1. MgCrP₄O₁₂ in No. 15: r2SCAN+U mh* (∥ c) 17 m_e, mh* along b 27 m_e